HSE06 hybrid DFT gives ZnCd5TeS3Se2 in Cm, No. 8 a ΔE_mix vs. Cm Cd5ZnS4Se2 and Cm Cd5ZnTe4Se2 of 24.14 meV/atom.